C15H20O3 (space group P-1) | r2SCAN+rVV10 | average QTAIM charge of C 0.16 e | average QTAIM charge of H 0.06 e | average QTAIM charge of O -1.19 e
La2ScPd4Al3 (space group P-4m2) | r²SCAN | average QTAIM charge of La 1.51 e | average QTAIM charge of Sc 1.45 e | average QTAIM charge of Pd -2.04 e | average QTAIM charge of Al 1.22 e
Ba6O8Pu (space group Fm-3m, #225) | r2SCAN+U | average QTAIM charge of Ba 1.51 e | average QTAIM charge of Pu 2.33 e | average QTAIM charge of O -1.42 e
Ga2Mg5Rh4 (space group P-1, #2) | r²SCAN | average QTAIM charge of Mg 1.50 e | average QTAIM charge of Rh -2.01 e | average QTAIM charge of Ga 0.27 e
M-yttrium orthoniobate | r²SCAN | average QTAIM charge of Y 2.31 e | average QTAIM charge of Nb 2.80 e | average QTAIM charge of O -1.28 e
Ba2CaReO6 (space group P-1) | r²SCAN | average QTAIM charge of Ba 1.60 e | average QTAIM charge of Ca 1.56 e | average QTAIM charge of Re 2.85 e | average QTAIM charge of O -1.27 e
Ba2S4Ti (space group P2_1/m, #11) | r2SCAN+rVV10 | average QTAIM charge of Ba 1.51 e | average QTAIM charge of Ti 1.76 e | average QTAIM charge of S -1.19 e
CsF4Ga (space group P4/mmm, #123) | r²SCAN | average QTAIM charge of Cs 0.94 e | average QTAIM charge of Ga 2.22 e | average QTAIM charge of F -0.79 e